gaseous GeFI, name: fluoroiodogermylene
functional: ωB97X-D3(BJ)
harmonic normal-mode frequency no. 1 of 3 counted from the lowest: 167 1/cm
harmonic normal-mode frequency no. 2 of 3 counted from the lowest: 267 1/cm
harmonic normal-mode frequency no. 3 of 3 counted from the lowest: 674 1/cm